silicon monosulfide (Cmc2_1, #36) / r2SCAN+rVV10 / bulk modulus B 31 GPa
Ni2Mg3La3 (C2/m, #12) / r²SCAN / bulk modulus B 46 GPa
bismuth monosulfide (Cm, #8) / r2SCAN+rVV10 / bulk modulus B 33 GPa
CrCo2Si (Fm-3m, #225) / r²SCAN / bulk modulus B 245 GPa
Ni4La2GeP3 (P4mm, #99) / r²SCAN / bulk modulus B 107 GPa
RhV2C (P6_3/mmc, #194) / r²SCAN / bulk modulus B 259 GPa
Mn4MgSi8O22 (P1, #1) / r2SCAN+U / bulk modulus B 80 GPa
IrYCaO6 (P-31c, #163) / r²SCAN / bulk modulus B 95 GPa
Pt6NiCr2 (Fmmm, #69) / r²SCAN / bulk modulus B 229 GPa
Nb2Ta4C5 (C2/m, #12) / r²SCAN / bulk modulus B 272 GPa
Y5SbAs4 (I4/m, #87) / r2SCAN+rVV10 / bulk modulus B 79 GPa
Al3RuCa2 (P6_3/mmc, #194) / r²SCAN / bulk modulus B 75 GPa
FeLaC2 (Cc, #9) / r²SCAN / bulk modulus B 137 GPa
In2Sc3Se6 (C2/m, #12) / r2SCAN+rVV10 / bulk modulus B 45 GPa
CuPd7 (Fm-3m, #225) / r²SCAN / bulk modulus B 180 GPa
TiNb2O6 (C2) / r2SCAN+U / bulk modulus B 206 GPa